Computed values

Task: estimate the optB88-vdW//r²SCAN+rVV10 result for the reaction Hf(NMe2)4 → Hf(NMe2)3* + NMe2* (Hf(NMe2)4 = tetrakis(dimethylamido)hafnium) at a full inhibitor layer of butyl(dimethylamino)dimethylsilane (bound by SiMe2(nBu)(NMe2) → SiC8H20N* + ½ H2; 1.3 per nm²) on bare Cu(111) (1.48 nm² cell) (remark: not checked against measurements; the inhibitors move aside, over an unknown barrier).
Answer: reaction energy to the adsorbed products, relative to the separated reactants 0.16 eV